Computed values

Formula	Case	Functional	Remark	Transition-state level, with the zero of energy at the separated reactants [eV]	Transition-state energy relative to the adsorbed state [eV]	E_TS(inhibited) − E_TS(uninhibited), each at its best site [eV]	Reaction energy from the separated reactants to the adsorbed products [eV]	ΔE, separated reactants → separated products [eV]
amorphous SiO₂ with 4.1×10¹⁴ OH/cm²	reaction O-H* + ZrCl4 → O-ZrCl3* + HCl at a full inhibitor layer of (dimethylamino)trimethylsilane (bound by SiMe3(NMe2) + H* → SiC3H9* + C2H7N; 2.8 per nm²), simulation cell cross-section 1.45 nm²	optB88-vdW//r2SCAN+rVV10	not checked against measurements; one patch of a glass that a learned potential made; the slab has a lower form	0.57	1.27	1.25	0.37	0.16